TiO2:Y,Cl (rutile, 1 Y_Ti + 1 Cl_O in 8 f.u.), stress-free Cm structure, most stable atomic arrangement found, ideal rutile cell setting (a ≤ b) by r²SCAN+rVV10 (remark: this method missed its lab check; the cell is polar, so this may be a frozen ferroelectric's response; its symmetry isn't settled; undoped rutile TiO2 comes out much too soft) => soft-mode frequency along the a axis 18 1/cm, soft-mode frequency along the b axis 18 1/cm, soft TO mode frequency for E ∥ c 154 1/cm, Δε_soft/ε_ion along a 0.11, soft-mode fraction of the ionic dielectric tensor component ε_ion,bb 0.11, soft-mode fraction of the ionic dielectric tensor component ε_ion,cc 0.13
anatase-phase TiO2 doped with 1 Ti-site and 1 interstitial Zn per 8-formula-unit cell, relaxed to zero stress, lowest-energy configuration sampled, SG P1, axes as in ideal anatase, a ≤ b by r²SCAN+rVV10 (remark: this method missed its lab check; the cell is polar, so this may be a frozen ferroelectric's response) => soft-mode frequency along the a axis 271 1/cm, soft-mode frequency along the b axis 225 1/cm, soft TO mode frequency for E ∥ c 261 1/cm, Δε_soft/ε_ion along a 0.19, soft-mode fraction of the ionic dielectric tensor component ε_ion,bb 0.18, soft-mode fraction of the ionic dielectric tensor component ε_ion,cc 0.12
TiO2:Mg,F (rutile, 1 Mg_Ti + 2 F_O in 16 f.u.), stress-free C2/m cell, most stable ordering found, in the frame of the ideal rutile cell with a ≤ b by r²SCAN+rVV10 (remark: this method missed its lab check; functionals disagree on whether it's polar; the soft mode is very sensitive to the pseudopotentials; undoped rutile TiO2 comes out much too soft) => soft-mode frequency along the a axis 58 1/cm, soft-mode frequency along the b axis 58 1/cm, soft TO mode frequency for E ∥ c 44 1/cm, Δε_soft/ε_ion along a 0.39, soft-mode fraction of the ionic dielectric tensor component ε_ion,bb 0.39, soft-mode fraction of the ionic dielectric tensor component ε_ion,cc 0.68
anatase-type TiO2 with Ti-site co-doping by 4 In and 4 Ta per 8 formula units, space group P2/c, lowest-energy configuration sampled, fully relaxed at zero pressure, a ≤ b in the parent anatase frame by GGA-PBEsol (remark: the same calculation in r2SCAN+rVV10 missed its lab check) => soft-mode frequency along the a axis 208 1/cm, soft-mode frequency along the b axis 208 1/cm, soft TO mode frequency for E ∥ c 270 1/cm, Δε_soft/ε_ion along a 0.13, soft-mode fraction of the ionic dielectric tensor component ε_ion,bb 0.13, soft-mode fraction of the ionic dielectric tensor component ε_ion,cc 0.12
(111)-oriented SrTiO3/CaTiO3 perovskite superlattice, alternating layers 1 and 3 cation planes thick, no external stress, P21 structure, pseudocubic setting with a ≤ b ≤ c by GGA-PBEsol (remark: the same calculation in r2SCAN+rVV10 missed its lab check; functionals disagree on how polar it is; the cell is polar, so this may be a frozen ferroelectric's response; omits the quantum motion that keeps real SrTiO3 non-polar) => soft-mode frequency along the a axis 59 1/cm, soft-mode frequency along the b axis 83 1/cm, soft TO mode frequency for E ∥ c 83 1/cm, Δε_soft/ε_ion along a 0.95, soft-mode fraction of the ionic dielectric tensor component ε_ion,bb 0.58, soft-mode fraction of the ionic dielectric tensor component ε_ion,cc 0.58
Pb-substituted anatase TiO2 with 1 Pb on the Ti sublattice and 1 vacancy on the O sublattice per 8 f.u., lowest-energy arrangement identified, unstressed, Cm, a ≤ b in the ideal anatase setting by GGA-PBEsol (remark: the same calculation in r2SCAN+rVV10 missed its lab check; the anatase cell is partly reconstructed; the cell is polar, so this may be a frozen ferroelectric's response) => soft-mode frequency along the a axis 157 1/cm, soft-mode frequency along the b axis 49 1/cm, soft TO mode frequency for E ∥ c 49 1/cm, Δε_soft/ε_ion along a 0.32, soft-mode fraction of the ionic dielectric tensor component ε_ion,bb 0.14, soft-mode fraction of the ionic dielectric tensor component ε_ion,cc 0.13
Ruddlesden-Popper Sr2TiO4 with 1 La for Sr and 1 Sc for Ti in 4 formula units, lowest arrangement found, stress-free, space group P1, the ideal Ruddlesden-Popper cell's axes a ≤ b by r²SCAN+rVV10 (remark: this method missed its lab check; the cell is polar, so this may be a frozen ferroelectric's response) => soft-mode frequency along the a axis 137 1/cm, soft-mode frequency along the b axis 134 1/cm, soft TO mode frequency for E ∥ c 217 1/cm, Δε_soft/ε_ion along a 0.50, soft-mode fraction of the ionic dielectric tensor component ε_ion,bb 0.50, soft-mode fraction of the ionic dielectric tensor component ε_ion,cc 0.12
rutile-structured TiO2 with Ti-site Si substitution (1 in 8 f.u.), (110) film, 0% biaxial strain, space group C2/m, ideal rutile axes with a ≤ b by r²SCAN+rVV10 (remark: this method missed its lab check; for one orientation of the dopants; r2SCAN+rVV10 missed a lab check of how strain shifts anatase's soft mode; undoped rutile TiO2 comes out much too soft) => soft-mode frequency along the a axis 171 1/cm, soft-mode frequency along the b axis 171 1/cm, soft TO mode frequency for E ∥ c 125 1/cm, Δε_soft/ε_ion along a 0.24, soft-mode fraction of the ionic dielectric tensor component ε_ion,bb 0.24, soft-mode fraction of the ionic dielectric tensor component ε_ion,cc 0.37
(111)-oriented SrTiO3/CaHfO3 perovskite superlattice, 3 and 1 cation planes in turn, stress-free, space group R3, pseudocubic axes a ≤ b ≤ c by DFT-LDA (remark: the same calculation in r2SCAN+rVV10 missed its lab check; the cell is polar, so this may be a frozen ferroelectric's response; omits the quantum motion that keeps real SrTiO3 non-polar) => soft-mode frequency along the a axis 176 1/cm, soft-mode frequency along the b axis 175 1/cm, soft TO mode frequency for E ∥ c 175 1/cm, Δε_soft/ε_ion along a 0.28, soft-mode fraction of the ionic dielectric tensor component ε_ion,bb 0.17, soft-mode fraction of the ionic dielectric tensor component ε_ion,cc 0.28
anatase TiO2 with 1 La for Ti and 1 P for Ti in 8 formula units, lowest arrangement found, stress-free, space group P1, the ideal anatase cell's axes a ≤ b by DFT-LDA (remark: the same calculation in r2SCAN+rVV10 missed its lab check; the anatase cell is probably only metastable; the anatase cell is partly reconstructed) => soft-mode frequency along the a axis 120 1/cm, soft-mode frequency along the b axis 196 1/cm, soft TO mode frequency for E ∥ c 74 1/cm, Δε_soft/ε_ion along a 0.10, soft-mode fraction of the ionic dielectric tensor component ε_ion,bb 0.10, soft-mode fraction of the ionic dielectric tensor component ε_ion,cc 0.23
rutile TiO2, (110) film strained 50% of the way to the lattice of RhO2, space group Cmm2, the ideal rutile cell's axes a ≤ b by GGA-PBEsol (remark: the same calculation in r2SCAN+rVV10 missed its lab check; functionals disagree on how polar it is; the cell is polar, so this may be a frozen ferroelectric's response; r2SCAN+rVV10 missed a lab check of how strain shifts anatase's soft mode; undoped rutile TiO2 comes out much too soft) => soft-mode frequency along the a axis 105 1/cm, soft-mode frequency along the b axis 105 1/cm, soft TO mode frequency for E ∥ c 116 1/cm, Δε_soft/ε_ion along a 0.66, soft-mode fraction of the ionic dielectric tensor component ε_ion,bb 0.66, soft-mode fraction of the ionic dielectric tensor component ε_ion,cc 0.27
Ca2ZrO4 in the Ruddlesden-Popper structure, (001) film under 0% biaxial strain, Pbca, axes of the ideal Ruddlesden-Popper cell with a ≤ b by r²SCAN+rVV10 (remark: this method missed its lab check; r2SCAN+rVV10 missed a lab check of how strain shifts anatase's soft mode) => soft-mode frequency along the a axis 96 1/cm, soft-mode frequency along the b axis 96 1/cm, soft TO mode frequency for E ∥ c 204 1/cm, Δε_soft/ε_ion along a 0.14, soft-mode fraction of the ionic dielectric tensor component ε_ion,bb 0.14, soft-mode fraction of the ionic dielectric tensor component ε_ion,cc 0.31
rutile TiO2 with 2 In for Ti and 1 O vacancy in 12 formula units, lowest arrangement found, stress-free, space group Pm, the ideal rutile cell's axes a ≤ b by DFT-LDA (remark: the same calculation in r2SCAN+rVV10 missed its lab check; the rutile cell can't hold a distortion that may lower it; the cell is polar, so this may be a frozen ferroelectric's response; undoped rutile TiO2 comes out much too soft) => soft-mode frequency along the a axis 213 1/cm, soft-mode frequency along the b axis 213 1/cm, soft TO mode frequency for E ∥ c 65 1/cm, Δε_soft/ε_ion along a 0.36, soft-mode fraction of the ionic dielectric tensor component ε_ion,bb 0.36, soft-mode fraction of the ionic dielectric tensor component ε_ion,cc 0.55
GdScO3 in its perovskite form, P21/m film in (001) orientation, strained -1% along both in-plane directions, a ≤ b in the pseudocubic basis by r²SCAN+rVV10 (remark: this method missed its lab check; r2SCAN+rVV10 missed a lab check of how strain shifts anatase's soft mode) => soft-mode frequency along the a axis 174 1/cm, soft-mode frequency along the b axis 131 1/cm, soft TO mode frequency for E ∥ c 174 1/cm, Δε_soft/ε_ion along a 0.25, soft-mode fraction of the ionic dielectric tensor component ε_ion,bb 0.57, soft-mode fraction of the ionic dielectric tensor component ε_ion,cc 0.30
TiO2 in its rutile form, (101) layer lattice-matched to WO2 by in-plane strain, P1 symmetry, axes labeled as in ideal rutile by r²SCAN+rVV10 (remark: this method missed its lab check; r2SCAN+rVV10 missed a lab check of how strain shifts anatase's soft mode; undoped rutile TiO2 comes out much too soft) => soft-mode frequency along the a axis 113 1/cm, soft-mode frequency along the b axis 104 1/cm, soft TO mode frequency for E ∥ c 113 1/cm, Δε_soft/ε_ion along a 0.64, soft-mode fraction of the ionic dielectric tensor component ε_ion,bb 0.15, soft-mode fraction of the ionic dielectric tensor component ε_ion,cc 0.15
anatase-type TiO2 with Ti-site co-doping by 1 Sc and 1 P per 8 formula units, lowest-energy arrangement identified, unstressed, Cm, a ≤ b in the ideal anatase setting by r²SCAN+rVV10 (remark: this method missed its lab check) => soft-mode frequency along the a axis 254 1/cm, soft-mode frequency along the b axis 295 1/cm, soft TO mode frequency for E ∥ c 231 1/cm, Δε_soft/ε_ion along a 0.25, soft-mode fraction of the ionic dielectric tensor component ε_ion,bb 0.35, soft-mode fraction of the ionic dielectric tensor component ε_ion,cc 0.18
rutile-structured TiO2 with Ti-site Zr substitution (1 in 8 f.u.), (101)-oriented film fully strained on RuO2, P-1 symmetry, axes of the ideal rutile cell by r²SCAN+rVV10 (remark: this method missed its lab check; functionals disagree on whether it's polar; for one orientation of the dopants; r2SCAN+rVV10 missed a lab check of how strain shifts anatase's soft mode; undoped rutile TiO2 comes out much too soft) => soft-mode frequency along the a axis 28 1/cm, soft-mode frequency along the b axis 47 1/cm, soft TO mode frequency for E ∥ c 47 1/cm, Δε_soft/ε_ion along a 0.13, soft-mode fraction of the ionic dielectric tensor component ε_ion,bb 0.39, soft-mode fraction of the ionic dielectric tensor component ε_ion,cc 0.30
perovskite-type SrTiO3 co-doped on the Ti sublattice with 1 Mg and 2 Ta per 8 formula units, most stable configuration found, fully relaxed, P4 symmetry, pseudocubic a ≤ b ≤ c by DFT-LDA (remark: the same calculation in r2SCAN+rVV10 missed its lab check; the cell is polar, so this may be a frozen ferroelectric's response; omits the quantum motion that keeps real SrTiO3 non-polar) => soft-mode frequency along the a axis 70 1/cm, soft-mode frequency along the b axis 70 1/cm, soft TO mode frequency for E ∥ c 133 1/cm, Δε_soft/ε_ion along a 0.74, soft-mode fraction of the ionic dielectric tensor component ε_ion,bb 0.74, soft-mode fraction of the ionic dielectric tensor component ε_ion,cc 0.15
perovskite SrTiO3 with 1 Mg for Ti and 2 La for Sr in 4 formula units, lowest arrangement found, stress-free, space group P1, pseudocubic axes a ≤ b ≤ c by r²SCAN+rVV10 (remark: this method missed its lab check; the cell is polar, so this may be a frozen ferroelectric's response; omits the quantum motion that keeps real SrTiO3 non-polar) => soft-mode frequency along the a axis 69 1/cm, soft-mode frequency along the b axis 149 1/cm, soft TO mode frequency for E ∥ c 101 1/cm, Δε_soft/ε_ion along a 0.11, soft-mode fraction of the ionic dielectric tensor component ε_ion,bb 0.40, soft-mode fraction of the ionic dielectric tensor component ε_ion,cc 0.54
Zr-doped Sr2TiO4 (Ruddlesden-Popper phase, 2 Ti replaced per 4 formula units), lowest arrangement found, stress-free, space group P21/c, the ideal Ruddlesden-Popper cell's axes a ≤ b by r²SCAN+rVV10 (remark: this method missed its lab check) => soft-mode frequency along the a axis 137 1/cm, soft-mode frequency along the b axis 137 1/cm, soft TO mode frequency for E ∥ c 201 1/cm, Δε_soft/ε_ion along a 0.23, soft-mode fraction of the ionic dielectric tensor component ε_ion,bb 0.23, soft-mode fraction of the ionic dielectric tensor component ε_ion,cc 0.19
AgTaO3 in its perovskite form, stress-free R-3c crystal, a ≤ b ≤ c along the pseudocubic cell edges by r²SCAN+rVV10 (remark: this method missed its lab check; the soft mode is very sensitive to the pseudopotentials) => soft-mode frequency along the a axis 67 1/cm, soft-mode frequency along the b axis 67 1/cm, soft TO mode frequency for E ∥ c 67 1/cm, Δε_soft/ε_ion along a 0.33, soft-mode fraction of the ionic dielectric tensor component ε_ion,bb 0.33, soft-mode fraction of the ionic dielectric tensor component ε_ion,cc 0.11
anatase TiO2 with 3 Ga for Ti and 3 Ta for Ti in 8 formula units, one quasi-random cell, stress-free, space group P1, the ideal anatase cell's axes a ≤ b by DFT-LDA (remark: the same calculation in r2SCAN+rVV10 missed its lab check) => soft-mode frequency along the a axis 519 1/cm, soft-mode frequency along the b axis 228 1/cm, soft TO mode frequency for E ∥ c 441 1/cm, Δε_soft/ε_ion along a 0.17, soft-mode fraction of the ionic dielectric tensor component ε_ion,bb 0.11, soft-mode fraction of the ionic dielectric tensor component ε_ion,cc 0.17
a (001) superlattice of rock-salt SrO and BaO, 2 and 1 cation planes in turn, stress-free, space group I4/mmm, pseudocubic axes a ≤ b by r²SCAN+rVV10 (remark: this method missed its lab check) => soft-mode frequency along the a axis 155 1/cm, soft-mode frequency along the b axis 155 1/cm, soft TO mode frequency for E ∥ c 117 1/cm, Δε_soft/ε_ion along a 0.83, soft-mode fraction of the ionic dielectric tensor component ε_ion,bb 0.83, soft-mode fraction of the ionic dielectric tensor component ε_ion,cc 0.85
anatase-phase TiO2 in which cerium replaces 1 of the titanium atoms in 16 formula units, stress-free, space group C2, the ideal anatase cell's axes a ≤ b by r²SCAN+rVV10 (remark: this method missed its lab check; the cell is polar, so this may be a frozen ferroelectric's response) => soft-mode frequency along the a axis 230 1/cm, soft-mode frequency along the b axis 230 1/cm, soft TO mode frequency for E ∥ c 277 1/cm, Δε_soft/ε_ion along a 0.24, soft-mode fraction of the ionic dielectric tensor component ε_ion,bb 0.24, soft-mode fraction of the ionic dielectric tensor component ε_ion,cc 0.14
Ca3Hf2O7 in the Ruddlesden-Popper structure, (001) film at +2% biaxial strain, space group Cmc21, the ideal Ruddlesden-Popper cell's axes a ≤ b by GGA-PBEsol (remark: the same calculation in r2SCAN+rVV10 missed its lab check; r2SCAN+rVV10 missed a lab check of how strain shifts anatase's soft mode) => soft-mode frequency along the a axis 148 1/cm, soft-mode frequency along the b axis 148 1/cm, soft TO mode frequency for E ∥ c 118 1/cm, Δε_soft/ε_ion along a 0.11, soft-mode fraction of the ionic dielectric tensor component ε_ion,bb 0.11, soft-mode fraction of the ionic dielectric tensor component ε_ion,cc 0.15
SrSnO3 in its perovskite form, P21/c phase, (111) film, biaxial strain of -2%, a ≤ b ≤ c in pseudocubic notation by DFT-LDA (remark: the same calculation in r2SCAN+rVV10 missed its lab check; r2SCAN+rVV10 missed a lab check of how strain shifts anatase's soft mode) => soft-mode frequency along the a axis 152 1/cm, soft-mode frequency along the b axis 234 1/cm, soft TO mode frequency for E ∥ c 234 1/cm, Δε_soft/ε_ion along a 0.19, soft-mode fraction of the ionic dielectric tensor component ε_ion,bb 0.16, soft-mode fraction of the ionic dielectric tensor component ε_ion,cc 0.16
rutile TiO2 with 2 Ti replaced by Mg and 2 oxygen vacancies in a supercell of 8 formula units, most stable configuration found, cell and ions fully relaxed, P1 symmetry, ideal rutile axes (a ≤ b) by DFT-LDA (remark: the same calculation in r2SCAN+rVV10 missed its lab check; the rutile cell is probably only metastable; undoped rutile TiO2 comes out much too soft) => soft-mode frequency along the a axis 55 1/cm, soft-mode frequency along the b axis 128 1/cm, soft TO mode frequency for E ∥ c 435 1/cm, Δε_soft/ε_ion along a 0.12, soft-mode fraction of the ionic dielectric tensor component ε_ion,bb 0.11, soft-mode fraction of the ionic dielectric tensor component ε_ion,cc 0.14
rock-salt MgO with 2 Be for Mg in 16 formula units, one quasi-random cell, (001) film clamped to the lattice of VN, space group P1, pseudocubic axes a ≤ b by GGA-PBEsol (remark: the same calculation in r2SCAN+rVV10 missed its lab check; r2SCAN+rVV10 missed a lab check of how strain shifts anatase's soft mode) => soft-mode frequency along the a axis 521 1/cm, soft-mode frequency along the b axis 187 1/cm, soft TO mode frequency for E ∥ c 338 1/cm, Δε_soft/ε_ion along a 0.07, soft-mode fraction of the ionic dielectric tensor component ε_ion,bb 0.11, soft-mode fraction of the ionic dielectric tensor component ε_ion,cc 0.16
Mg-doped rutile TiO2 with 1 Mg replacing Ti and 1 O vacancy per 8 formula units, most stable candidate in the search, 0% biaxially strained (001) layer with Cm symmetry, rutile prototype axes with b ≥ a by DFT-LDA (remark: the same calculation in r2SCAN+rVV10 missed its lab check; the cell is polar, so this may be a frozen ferroelectric's response; r2SCAN+rVV10 missed a lab check of how strain shifts anatase's soft mode; undoped rutile TiO2 comes out much too soft) => soft-mode frequency along the a axis 91 1/cm, soft-mode frequency along the b axis 91 1/cm, soft TO mode frequency for E ∥ c 120 1/cm, Δε_soft/ε_ion along a 0.12, soft-mode fraction of the ionic dielectric tensor component ε_ion,bb 0.12, soft-mode fraction of the ionic dielectric tensor component ε_ion,cc 0.11
perovskite (CaTiO3)_8 containing 6 Ca-site La and 6 Ti-site Al, one quasi-random cell, stress-free, space group Amm2, pseudocubic axes a ≤ b ≤ c by GGA-PBEsol (remark: the same calculation in r2SCAN+rVV10 missed its lab check) => soft-mode frequency along the a axis 159 1/cm, soft-mode frequency along the b axis 152 1/cm, soft TO mode frequency for E ∥ c 152 1/cm, Δε_soft/ε_ion along a 0.53, soft-mode fraction of the ionic dielectric tensor component ε_ion,bb 0.29, soft-mode fraction of the ionic dielectric tensor component ε_ion,cc 0.29
rutile-structured TiO2 with Ti-site Zr substitution (5 in 8 f.u.), single quasi-random configuration, unstressed, Imm2 (No. 44), undistorted rutile cell axes, a ≤ b by GGA-PBEsol (remark: the same calculation in r2SCAN+rVV10 missed its lab check; the cell is polar, so this may be a frozen ferroelectric's response; undoped rutile TiO2 comes out much too soft) => soft-mode frequency along the a axis 166 1/cm, soft-mode frequency along the b axis 166 1/cm, soft TO mode frequency for E ∥ c 173 1/cm, Δε_soft/ε_ion along a 0.44, soft-mode fraction of the ionic dielectric tensor component ε_ion,bb 0.44, soft-mode fraction of the ionic dielectric tensor component ε_ion,cc 0.25
rutile-structured TiO2 with Ti-site Sn substitution (1 in 8 f.u.), C2/m phase, (110) film epitaxially constrained to the RuO2 lattice, ideal rutile frame with a ≤ b by DFT-LDA (remark: the same calculation in r2SCAN+rVV10 missed its lab check; functionals disagree on whether it's polar; r2SCAN+rVV10 missed a lab check of how strain shifts anatase's soft mode; undoped rutile TiO2 comes out much too soft) => soft-mode frequency along the a axis 39 1/cm, soft-mode frequency along the b axis 39 1/cm, soft TO mode frequency for E ∥ c 39 1/cm, Δε_soft/ε_ion along a 0.34, soft-mode fraction of the ionic dielectric tensor component ε_ion,bb 0.34, soft-mode fraction of the ionic dielectric tensor component ε_ion,cc 0.15